{"compound": "diamond-cubic Ge", "space_group": "Fd-3m", "system": "Ti on Ge's site, net spin 1 μB at charge -1 and 2 μB at charge -2, in a metastable form at charge -1", "method": "r²SCAN", "remark": "it has rearranged away from the named sites; a lower state was found; one charge would lose its carrier to a band; the carrier changes its orbital on the way; this level is far from its measurements; from an extrapolated curve; such barriers missed their lab check, and real ones can be far lower", "E_b,n (classical, CC diagram, q = -1 before capture) [eV]": 0.38}
{"compound": "InGaZnO4", "space_group": "P2/m, monoclinic", "system": "substitutional mercury impurity at the gallium site, ordered-cation model, N↑ − N↓ equivalent to 0 μB at q = +1 and 1 μB at q = 0", "method": "HISS", "remark": "a lower electronic state was found; such barriers missed their lab check, and real ones can be far lower", "E_b,n (classical, CC diagram, q = +1 before capture) [eV]": 1.33, "Marcus electron-capture barrier, q = +1 [eV]": 1.62, "classical hole capture barrier at charge 0 from the configuration coordinate diagram [eV]": 0.01, "E_b (Marcus), hole capture, q = 0 [eV]": 0.01}
{"compound": "4H-SiC", "space_group": "P6_3mc, hexagonal", "system": "substitutional sulfur impurity at the carbon site, hexagonal C site, spin moment 0 μB in charge state +2 and 1 μB in charge state +1", "method": "HSE", "remark": "such barriers missed their lab check, and real ones can be far lower", "classical hole capture barrier at charge +1 from the configuration coordinate diagram [eV]": 1.44}
{"compound": "m-HfO2", "system": "substitutional selenium impurity at the oxygen site, O site, CN = 3 (Hf), d_avg = 2.08 Å, M = 1 μB (q = +1), 0 μB (q = 0)", "method": "HSE", "remark": "it has rearranged away from the named sites; one charge is never the lowest (negative U); the host also self-traps holes; from an extrapolated curve; such barriers missed their lab check, and real ones can be far lower", "classical hole capture barrier at charge 0 from the configuration coordinate diagram [eV]": 0.36}
{"compound": "beta-Si3N4", "space_group": "P63/m", "system": "Ge on N's site, on the N site with 3 Si neighbours at a mean 1.73 Å, net spin 0 μB at charge +1 and 1 μB at charge 0", "method": "HISS", "remark": "one charge is never the lowest (negative U); such barriers missed their lab check, and real ones can be far lower", "E_b,n (classical, CC diagram, q = +1 before capture) [eV]": 0.36, "Marcus electron-capture barrier, q = +1 [eV]": 0.35}
{"compound": "wurtzite GaN", "space_group": "P63mc", "system": "Pd on Ga's site, net spin 2 μB at charge +1 and 3 μB at charge 0", "method": "HISS", "remark": "such barriers missed their lab check, and real ones can be far lower", "classical hole capture barrier at charge 0 from the configuration coordinate diagram [eV]": 0.01, "E_b (Marcus), hole capture, q = 0 [eV]": 0.01}
{"compound": "diamond cubic Si", "space_group": "Fd-3m", "system": "interstitial H, net spin 0 μB at charge +1 and 1 μB at charge 0", "method": "r²SCAN", "remark": "one charge is never the lowest (negative U); from an extrapolated curve; such barriers missed their lab check, and real ones can be far lower", "E_b,n (classical, CC diagram, q = +1 before capture) [eV]": 0.20}
{"compound": "monoclinic ZrO2", "system": "substitutional indium impurity at the zirconium site, total magnetization (μB): 2 for q = +1, 1 for q = 0", "method": "DD-r²SCAN", "remark": "the same atoms are lower as another defect; the host also self-traps holes; from an extrapolated curve; such barriers missed their lab check, and real ones can be far lower", "classical hole capture barrier at charge 0 from the configuration coordinate diagram [eV]": 0.02, "E_b (Marcus), hole capture, q = 0 [eV]": 0.02}
{"compound": "low quartz (SiO2)", "system": "vacancy-tin pair (V_O–Sn_Si), total magnetization (μB): 0 for q = +2, 1 for q = +1", "method": "HSE", "remark": "it has rearranged away from the named sites; one charge is never the lowest (negative U); an unsure charge correction; one vibration describes it poorly; such barriers missed their lab check, and real ones can be far lower", "classical hole capture barrier at charge +1 from the configuration coordinate diagram [eV]": 0.00, "E_b (Marcus), hole capture, q = +1 [eV]": 0.02}
{"compound": "alpha-Al2O3", "system": "oxygen vacancy, total magnetization (μB): 0 for q = +2, 1 for q = +1", "method": "HISS", "remark": "from an extrapolated curve; such barriers missed their lab check, and real ones can be far lower", "E_b,n (classical, CC diagram, q = +2 before capture) [eV]": 2.29}
{"compound": "beta-Ga2O3", "space_group": "C2/m, monoclinic", "system": "substitutional arsenic impurity at the oxygen site, O site, CN = 3 (Ga), d_avg = 1.87 Å, M = 0 μB (q = +1), 1 μB (q = 0), metastable at q = 0", "method": "HSE", "remark": "one charge is never the lowest (negative U); the host also self-traps holes; such barriers missed their lab check, and real ones can be far lower", "classical hole capture barrier at charge 0 from the configuration coordinate diagram [eV]": 1.23}